Formula, Space group, System, Theory, Remark, Result
W2Nb2Si3Ge, Pmm2, -, BLYP, doubtful: it relaxed to a cell whose proportions differ from the given one's by over 8%, density of states within about 0.2 eV of the Fermi level 0.576 states/eV per atom
TiVMoN3, P3m1, at 3 GPa, DFT-PBEsol, -, density of states within about 0.2 eV of the Fermi level 0.517 states/eV per atom
Si4Ge3C, P-43m, "uniaxially strained by +3% along [111], zero transverse strain", GFN1-xTB (tight binding), -, "density of states within about 0.2 eV of the Fermi level 0.126 states/eV per atom; energy relative to the unstrained cell 9.189 meV/atom; uniaxial stress, positive in tension 4.910 GPa"
Pb2NbSnO6, P4/mmm, -, BLYP, -, density of states within about 0.2 eV of the Fermi level 0.229 states/eV per atom
KIn2CAs, P4mm, -, DFT-r2SCAN, doubtful, density of states within about 0.2 eV of the Fermi level 0.122 states/eV per atom
TiVSi4, F222, +2% (100) biaxial strain, DFT-r2SCAN, -, "density of states within about 0.2 eV of the Fermi level 0.351 states/eV per atom; energy relative to the unstrained cell 12.96 meV/atom; mean in-plane stress, positive in tension 7.473 GPa"
AlBAsSb, R3m, -0.75% (0001) biaxial strain, DFT-PBE, -, "density of states within about 0.2 eV of the Fermi level 0.214 states/eV per atom; mean Fermi velocity 4.097 10⁵ m/s; energy relative to the unstrained cell 0.670 meV/atom; mean in-plane stress, positive in tension -0.628 GPa"
InGaSe2, P4/mmm, -, DFT-r2SCAN, -, density of states within about 0.2 eV of the Fermi level 0.370 states/eV per atom; mean Fermi velocity 8.258 10⁵ m/s
Co3Pt2, C2/m, -, DFT-PBEsol, -, density of states within about 0.2 eV of the Fermi level 0.990 states/eV per atom; spin polarisation near the Fermi level -60.64 %; largest spin moment on one atom 1.759 μB
Hf3TiN4, C2/m, -, DFT-PBEsol, -, density of states within about 0.2 eV of the Fermi level 0.370 states/eV per atom
PbSi3C2Ge2, P3m1, -, DFT-PBE, -, density of states within about 0.2 eV of the Fermi level 0.174 states/eV per atom
SiSn, I-4m2, -, optB86b-vdW, -, density of states within about 0.2 eV of the Fermi level 0.418 states/eV per atom; mean Fermi velocity 12.03 10⁵ m/s